Compound; Space group; Case; Method; Remark; Result
PtAl2; Fm-3m; freestanding 3.15-nm-thick (100)-oriented thin film, 21 atomic layers, both faces Al-terminated; PBEsol on rescaled r2SCAN geometries; not checked against measurements; "energy per atom relative to the bulk crystal at 0 K (excess atoms referenced to Al metal) 0.097 eV atom⁻¹; 0 K surface excess energy per nominal area with a metallic Al reservoir for off-stoichiometric atoms 1.43 J/m^2"
gas-phase silylation reaction Ti(CH3)Cl3 + SiHCl3 → Ti(SiCl3)Cl3 + CH4; -; -; ωB97M-V//ωB97X-D3(BJ); -; "Eckart tunnelling factor κ at 100 °C for the highest TS 2.1; Eckart tunnelling factor κ at 200 °C for the highest TS 1.5; Eckart tunnelling factor κ at 300 °C for the highest TS 1.3; Eckart tunnelling factor κ at 400 °C for the highest TS 1.2"
(101) surface of α-cristobalite SiO2 with 4.9 Q³ silanols/nm²; -; band of the Mo-C stretch of C bonded to Mo and O (one mode per cell) at the reacting site after the step Mo(CO)6 → Mo(CO)5* + CO, 1.6 nm² cell; DFT-PBEsol; the product may have lower forms; mean length of the bonds involved in the stretch 1.955 Å
bare monoclinic HfO2 (-111) slab; -; "band of the antisymmetric Si-C stretch of CH3 bonded to Si (mixed with the rock of CH3 bonded to Si; 2 modes per cell) at the reacting site after the step SiMe3(NMe2) → SiMe3* + NMe2*, 1.3 nm² cell"; DFT-PBEsol; the product may have lower forms; mean length of the bonds involved in the stretch 1.871 Å
amorphous Ga2O3; -; "O atom (bonded to 3 Ga; 3.90 Å from the defect) at interstitial H (charge -1; as H on metal; nearest metals Ga at 1.6 Å, Ga at 1.8 Å, Ga at 3.3 Å, Ga at 3.3 Å and Ga at 3.4 Å)"; DFT-r2SCAN; "such values missed their lab check; a learned potential made the glass; usually not the lowest form at this charge"; "¹⁷O NMR quadrupolar coupling parameter C_Q 5.90 MHz; electric-field-gradient (EFG) asymmetry η 0.36"
GaN; -; Fe_{Ga}-Sc_{Ga} associate, charge 0, spin 5/2, about C1 symmetry, nucleus: N with 3 Ga at 1.94 to 1.95 Å and 1 Fe at 1.97 Å, 1.97 Å from the atom with the most spin, mean of 2 alike; DFT-HSE06; -; "smallest-magnitude principal value of the ¹⁴N hyperfine tensor 3.89 MHz; ¹⁴N principal hyperfine coupling constant (middle by magnitude) 3.99 MHz; principal ¹⁴N hyperfine coupling constant of largest magnitude 6.77 MHz; core polarisation term of the ¹⁴N isotropic HFCC -1.46 MHz"
Ge(111) terminated with one Br per outermost Ge atom; -; etch step (*Ge)3GeBr + H2O(g) → (*Ge)3Ge(OH) + HBr(g) (H2O replacing Br), 1.25 nm² cell; r2SCAN+rVV10; this method missed its lab check on barriers; "activation energy from the adsorbed state 1.28 eV; E_TS relative to the separated reactants 1.12 eV; reverse reaction barrier with the products still adsorbed 0.77 eV; overall energy barrier, desorption included (largest energy rise from any state to any later state) 1.28 eV"
amorphous In-Ga-Zn-O (In:Ga:Zn = 1:1:2); -; O atom (bonded to 1 Ga and 2 Zn at 1.82 to 1.95 Å), defect-free, quenched sample 8; DFT-r2SCAN; "such values missed their lab check; a learned potential made the glass; the sign means little, as η is near 1"; "¹⁷O NMR quadrupolar coupling parameter C_Q 4.78 MHz; electric-field-gradient (EFG) asymmetry η 0.93"
3C-SiC; F-43m; Cu on Si's site, 3C polytype, charge -2, spin 1/2, about C1 symmetry; r2SCAN on HSE06 geometries; -; "total spin population on the C atoms 0.60 electrons; total spin population on the Cu atoms 0.38 electrons; total spin population on the Si atoms 0.02 electrons"
β-Si3N4(0001) with 6.0 NH2 and 6.0 NH per nm²; -; band of the symmetric N-H stretch of hydrogen-bonded NH2 bonded to Si (one mode per cell) at the reacting site after the step Ru(dmbd)(CO)3 → Ru(dmbd)(CO)2* + CO (dmbd = 2,3-dimethylbutadiene), 1.5 nm² cell; DFT-PBEsol; "not checked against measurements; the product may have lower forms"; IR intensity per cell with the field normal to the surface 4.1 km/mol
gas-phase ligand-exchange TS for TaI5 + SiCl4 → TaClI4 + SiCl3I; -; singlet path; ωB97X-D3(BJ); -; "d(Ta–I) of the breaking bond 2.81 Å; order of the breaking tantalum-iodine bond from Mayer analysis 0.72; d(Si–Cl) of the breaking bond 2.28 Å; order of the breaking silicon-chlorine bond from Mayer analysis 0.75; forming Ta–Cl bond length 2.58 Å; Mayer bond order of the forming Ta-Cl bond 0.54"
zircon-type HfSiO4; -; Bi_{Hf}, charge 0, spin 1/2, about D2d symmetry, nucleus: Si with 4 O at 1.62 to 1.63 Å, 3.67 Å from the atom with the most spin, mean of 4 alike; PBEsol on HSE06 geometries; the isotropic part lacks core polarization; "A_iso(²⁹Si) -7.27 MHz; A_dip(²⁹Si) (A∥ = A_iso + 2A_dip) -1.32 MHz"
tetragonal SrTiO3; -; Ag_{Ti}, charge 0, spin 1/2, about C1 symmetry, nucleus: O with 1 Ag at 1.97 Å, 1 Ti at 2.03 Å and 3 Sr at 2.60 to 2.77 Å, 1.97 Å from the atom with the most spin; r2SCAN on HSE06 geometries; "this charge is never the stable one; some of the distortion may be the host's own; in a test radical the isotropic part was over 25% off the all-electron value"; "isotropic ¹⁷O hyperfine constant A_iso -17.7 MHz; electron–nuclear dipolar coupling constant T for ¹⁷O (A∥ = A_iso + 2T) -6.99 MHz"
hexagonal La2O3; -; Hf_{La}-Zr_{La} associate, in its lowest form at each charge; DFT-r2SCAN; not checked against measurements; "charge-state transition level (1-/0) referenced to the VBM 4.15 eV; rate of change with pressure of E_T − E_V for the (0/-1) level -17 meV/GPa; pressure coefficient of E_C − ε(0/-1) 19 meV/GPa"
bixbyite In2O3; -; P_{In}, C2-symmetric In site, charge +2; HSE06 (partly with r2SCAN force constants) + T-matrix; "not checked against measurements; the defect's scattering is probably a little low; a charged defect's resonance can depend on the cell's size"; f_res,min from the phonon scattering phase shifts, sharp or broad resonance 2.2 THz
rock salt PbSe; -; Sn_{Se}, with the pure elements as reservoirs; DFT-HSE06; "a lower state may be missing; not checked against measurements"; "formation energy (E_F = E_g/2) 3.00 eV; most stable charge state with the Fermi level at midgap -2 e; defect formation energy at the valence band maximum (q = -2) 3.72 eV"
W(100) with subsurface interstitial O; -; 1.2 O atoms/nm², most stable site up to 2.15 Å deep; BEEF-vdW on rescaled rev-vdW-DF2 geometries; the same calculation in rev-vdW-DF2 missed its lab check on pure metals; "energy change on absorbing O from H2O(g) and releasing H2(g) (negative if energetically favourable) 2.64 eV; relative energy vs. surface O 4.38 eV"
amorphous In-Ga-Zn oxide (In:Ga:Zn = 3:1:1); -; "Zn atom (neighbours O at 1.88, 1.91 and 1.93 Å; nearest metal In at 3.02 Å), defect-free, quenched sample 6"; DFT-r2SCAN; "not checked against measurements; a learned potential made the glass"; Zn 1s BE shift (initial state only) vs. mean Zn BE of the defect-free film 0.96 eV
amorphous oxide of In and Ga in the atomic ratio 1:5; -; "Ga atom (bonded to 4 O; 2.57 Å from the defect) at interstitial H (charge -1; as a hydroxyl; nearest metals Ga at 2.6 Å, Ga at 2.6 Å, Ga at 2.8 Å, Ga at 2.8 Å and In at 3.0 Å)"; DFT-r2SCAN; "such values missed their lab check; a learned potential made the glass; the structure isn't a minimum in HSE06; metals trap two of the electrons, and in HSE06 such forms are almost never as stable as charge +1; includes a lasting rearrangement of the glass"; "C_Q (e²qQ/h) of ⁷¹Ga 15.9 MHz; electric-field-gradient (EFG) asymmetry η 0.89"
protonolysis reaction AlF3 + (CH3)3CNH2 → Al((CH3)3CNH)F2 + HF in the gas phase; -; -; collision-limit rate theory on ωB97M-V//ωB97X-D3(BJ); "this method missed its lab check on rates; no saddle was found, and the real rate may be far lower; the pair may be trapped as a complex"; "log₁₀ of the upper-bound fraction of reactive collisions at 100 °C (infinite-pressure limit) -11.5; log₁₀ of the upper-bound fraction of reactive collisions at 200 °C (infinite-pressure limit) -9.3; log₁₀ of the upper-bound fraction of reactive collisions at 300 °C (infinite-pressure limit) -7.8; log₁₀ of the upper-bound fraction of reactive collisions at 400 °C (infinite-pressure limit) -6.8"
Si(100)-(2×1), with one H on each dimer atom; -; band of the symmetric C-H stretch of CH3 bonded to C (6 modes per cell) at the reacting site after the step Si-H* + Hf(NEt2)4 → Si-Hf(NEt2)3* + HNEt2, 1.2 nm² cell; rev-vdW-DF2; the product may have lower forms; intensity-weighted band centre (harmonic) 2935 1/cm
decomposition of MoO2Cl2* to MoO2Cl* + Cl* over silicon-terminated Mo3Si(110) with preadsorbed molybdenum (17.7 atoms/nm²); -; 1.35 nm² cell; RPBE//rev-vdW-DF2; "an adsorbed state may be short-lived; it may split as it lands"; E_TS − E_IS, with the adsorbed reactant as initial state 0.01 eV
adsorbate-free MgO(100); -; one impact of a neutral 50 eV Ar atom, incident along the normal, on a line that passes 0.62 Å from O at the top and 1.48 Å from Mg at the top, slab at 0 K, depths below the host's highest atom, negative above it; r2SCAN molecular dynamics; one trajectory, not a mean; "kinetic energy (KE) of the substrate atoms at a simulation time of 0.8 fs 0.00 eV; kinetic energy (KE) of the substrate atoms at a simulation time of 5 fs 0.00 eV; kinetic energy (KE) of the substrate atoms at a simulation time of 9.2 fs 0.00 eV; kinetic energy (KE) of the substrate atoms at a simulation time of 13.4 fs 0.11 eV; kinetic energy (KE) of the substrate atoms at a simulation time of 18 fs 2.88 eV; kinetic energy (KE) of the substrate atoms at a simulation time of 20.1 fs 6.80 eV"
(0001) face of ruthenium with 25% of its hcp hollows filled by oxygen in a 2×2 superstructure; -; P atom (bonded to 3 Cl, and to Ru of the surface) of intact adsorbed PCl3, coverage 0.99 per nm²; r2SCAN on r2SCAN+rVV10 geometries; at best metastable, as a reacted form is lower; "initial-state Bader charge of P (no core hole) 1.56 e; net Bader charge of the core-ionized phosphorus atom, core-hole charge included 0.64 e; Bader electrons gained by the adsorbate upon core-hole creation (overestimates the charge transfer) 1.00"